{"compound": "orthorhombic K2Ge3As3", "space_group": "Pnnm, No. 58", "method": "r2SCAN+rVV10", "electron DOS effective mass [m0]": 2.5, "conduction-band effective DOS at 300 K [cm⁻³]": 1e+20, "spacing of the two lowest CBs [eV]": 0.00, "effective hole mass [m0]": 3.4, "m*_DOS,h [m0]": 5.3, "effective density of states in the valence band at 300 K [cm⁻³]": 3e+20}
{"compound": "tetragonal PtCuAg2", "space_group": "P4mm, No. 99", "method": "DFT-r2SCAN", "bulk modulus B [GPa]": 144}
{"compound": "hexagonal MgZrAl", "space_group": "P-62m, No. 189", "method": "DFT-r2SCAN", "electric field gradient (EFG) Vzz at magnesium nuclei [×10²¹ V/m²]": 0.48, "quadrupole asymmetry parameter for magnesium": 0.77, "magnitude of the Mg quadrupole coupling constant [MHz]": 2.31, "highest zero-field quadrupole resonance frequency of the Mg nuclei [MHz]": 0.634, "electric field gradient (EFG) Vzz at zirconium nuclei [×10²¹ V/m²]": -11.9, "quadrupole asymmetry parameter for zirconium": 0.05}
{"compound": "PbZrO3", "space_group": "P4mm", "method": "DFT-r2SCAN", "Bader partial charge averaged over Pb sites [e]": 1.39, "Bader partial charge averaged over Zr sites [e]": 2.65, "Bader partial charge averaged over O sites [e]": -1.35}